First-principles data

At the r²SCAN level, tantalum-doped R3m InGaZnO4 with a dopant concentration of 1.4×10²¹ cm⁻³ (11.1% of the zinc sites) (Ga and Zn ordered into separate layers, periodic C1h impurity centers in the neutral charge state, lattice vectors from r2SCAN before doping, SOC off) (remark: not checked against measurements; another form is close in energy, and other methods may prefer it) shows a mean energy of the minority-spin Ta d level in the conduction band (above the valence band edge) of 5.00 eV, a bottom of the minority-spin Ta d level in the conduction band (above the valence band edge) of 4.71 eV, a top of the minority-spin Ta d level in the conduction band (above the valence band edge) of 5.32 eV, a filling of the minority-spin Ta d level in the conduction band of 0.0 % and a share on Ta of the minority-spin Ta d level in the conduction band of 49 %.